First-principles data

Crystal & Symmetry & Case & Functional & Intragranular κ_lat along the a axis (grain size 100 nm) [W/m-K] & b-axis lattice thermal conductivity of a single 100 nm grain [W/m-K] & Phonon thermal conductivity in the c direction inside one 100 nm grain [W/m-K] \\
\hline
In3AsSe3 & Pmn21 & at 600 K & r²SCAN+rVV10 & 1.4 & 0.52 & 0.64 \\
Mn2PtS6 & C2/m & at 300 K & r²SCAN+rVV10 & 6.4 & 32 & 5.0 \\
CdAl4O7 & C2/c & at 300 K & r²SCAN & 4.7 & 3.9 & 7.0 \\
YCu3S3 & R-3 & at 300 K & r²SCAN & 1.1 & 1.1 & 0.85 \\
chalcopyrite ZnGeSb2 & I-42d & at 600 K & r²SCAN+rVV10 & 3.8 & 3.8 & 3.5 \\
2H delafossite AuAlO2 & - & at 600 K & r²SCAN & 14 & 14 & 7.9 \\
ZnMnTeO6 & P-31c & at 300 K & r²SCAN+U & 6.5 & 6.5 & 3.6 \\
LiEuO2 & Pnma & at 300 K & r²SCAN & 2.1 & 3.1 & 1.9 \\
calcium zinc oxysulfide & Cmc21 & at 600 K & r²SCAN & 3.0 & 1.9 & 2.3 \\
La4Ga2O9 cuspidine & - & at 300 K & r²SCAN & 1.5 & 1.3 & 1.3 \\
Gd2NBr3 & P-1 & at 300 K & r²SCAN+rVV10 & 0.63 & 0.69 & 0.93 \\
Cd3AsI2Br & Pm & at 300 K & r²SCAN+rVV10 & 0.35 & 0.48 & 0.26 \\
K2CaMgSb2 & P-4m2 & at 300 K & r²SCAN+rVV10 & 1.9 & 1.9 & 0.84 \\
MgGaO(BO3) & Pnma & at 600 K & r²SCAN & 2.6 & 4.4 & 3.0 \\
Ca7CuPt2O12 & C2 & at 600 K & r²SCAN & 1.8 & 1.4 & 1.8 \\
Ba5Ru2O9Br2 & P63/mmc & at 300 K & r²SCAN & 1.3 & 1.3 & 0.58 \\
Ba7Cr(BO3)6 & P-1 & at 600 K & r²SCAN+U & 0.76 & 0.77 & 0.79 \\
terbium manganite & Pnma & at 600 K & r²SCAN+U & 2.3 & 3.2 & 2.5 \\
CaW2O6 & C2/m & at 300 K & r²SCAN+U & 5.0 & 5.5 & 2.6 \\
langasite-type barium niobium gallium silicate & - & at 600 K & r²SCAN & 1.3 & 1.3 & 1.7 \\
Ca2MnN3 & C2/c & at 300 K & r²SCAN & 1.9 & 2.0 & 2.1 \\
YCuO3 & Pnma & at 300 K & r²SCAN & 3.9 & 9.6 & 5.8 \\
PbAl2O4 & Ama2 & at 300 K & r²SCAN & 1.8 & 2.6 & 1.8 \\
SrLa3Mn3CrO12 & R3 & at 300 K & r²SCAN+U & 1.9 & 1.9 & 2.1 \\